First-principles data

1. AlHCp adsorbed on Al/Cu-terminated θ-CuAl2(101): optB88-vdW//rev-vdW-DF2 (remark: the same calculation in rev-vdW-DF2 missed its lab check; some starts fell apart, so it may be short-lived) energy of formation from Al(s), CH4(g) and H2(g) 4.91 eV
2. self-trapped holes (a peroxide at charge +2) in amorphous Ga-Zn oxide (Ga:Zn = 5:1), mean value for sites at the upper valence band edge, Fermi level at Ec, measured from the defect-free film: DD-PBE0 (remark: a learned potential made the glass; not checked against measurements, and a related check on crystals missed) E_form, charge state +2 6.25 eV
3. CO-precovered Ir(111) (7.8 CO per nm²) with adsorbed CH3CHI, in-plane cell area 1.03 nm²: optB88-vdW//rev-vdW-DF2 (remark: the same calculation in rev-vdW-DF2 missed its lab check on clean surfaces; the layer rearranges into a higher form than its reference, and a lower one may exist; an adsorbed state may be short-lived) formation energy referenced to gas-phase CH4, HI and H2 1.29 eV
4. interstitial H near the interface of SiO2 on GaN(1-100), 1.3 Å into the GaN from interface 2, bonded to 1 N at charge +1, bonded to 3 Ga at charge -1, Fermi level at the VBM of GaN, against H2 molecules: HISS (remark: one site in one model; its depth differs with its charge; not checked against measurements) E_form(q = -1) 5.51 eV
5. NH2 adsorbed on Al/Ru-terminated RuAl(110): optB88-vdW//rev-vdW-DF2 (remark: the same calculation in rev-vdW-DF2 missed its lab check) formation energy with NH3(g) and H2(g) as reference states -0.63 eV
6. dipalladium silicide (Pd2Si) (space group P-62m), neutral palladium vacancy, chemical-potential range limited by precipitation of the pure elements or by vacancies forming spontaneously, without other compounds as competing phases: DFT-r2SCAN (remark: not checked against measurements) Pd-rich formation energy 1.58 eV, Si-rich formation energy 0.54 eV
7. SiHI2/Si-terminated TaSi2(10-12) with an Cl precoverage of 9.2 nm⁻², in-plane cell area 1.53 nm²: optB88-vdW//rev-vdW-DF2 (remark: the same calculation in rev-vdW-DF2 missed its lab check on clean surfaces; the surface itself rearranges; the layer rearranges into a higher form than its reference, and a lower one may exist; the layer has a lower arrangement that the search missed; may include a further rebuilding of the surface; the layer is metastable) formation energy referenced to gas-phase HI, SiH4 and H2 -0.93 eV
8. atomic Rh adsorbed on Al/Rh-terminated RhAl(110) precovered with 3.0 I per nm², in-plane cell area 1.01 nm²: RPBE//rev-vdW-DF2 (remark: the same calculation in rev-vdW-DF2 missed its lab check on clean surfaces) E_f vs. bulk Rh 0.49 eV, adsorption energy penalty vs. the clean surface (positive = weaker binding) -0.27 eV
9. interstitial boron near the interface of SiO2 on Si3N4, 1.1 Å into the amorphous Si3N4 from interface 2, bonded to 1 N + 2 O at charge +3, bonded to 1 N + 1 O + 1 Si at charge -1, Fermi level at the VBM of amorphous Si3N4, against α-rhombohedral B: DFT-r2SCAN (remark: one site in one model; includes a wider rearrangement of the stack; its rebonding leaves an atom further out short of a bond; not checked against measurements) E_form(q = +3) -0.22 eV
10. V_O in amorphous In-Sn-Zn-O (In:Sn:Zn = 3:1:2 at. ratio), averaged over sites, EF = CBM, ½O2 reference: HISS (remark: a learned potential made the glass; not checked against measurements; some of its traps are shallow in r2SCAN, and may ionise in a larger cell; at some sites another trap is over 1 eV lower) E_form, charge state 0 3.66 eV
11. interstitial H near the interface of HfO2/SiO2 on Si(001) (model 2), 0.6 Å into the Si from interface 4, the lower (001) face of Si against SiO2, bonded to 1 O at charge +1, bonded to 1 Hf + 1 Si at charge -1, Fermi level at the VBM of Si, against H2 molecules: DFT-r2SCAN (remark: one site in one model; not checked against measurements) E_form(q = 0) 1.43 eV
12. Ga substituting for Si near the a-SiO2/a-InGaZnO4 interface, 0.3 Å into the amorphous SiO2 from interface 2, at a site bonded to 4 O, Fermi level at the VBM of amorphous InGaZnO4, against α-Ga and Si: DFT-r2SCAN (remark: one site in one model; not checked against measurements) E_form(q = 0) 4.92 eV, E_form(q = -1) 5.01 eV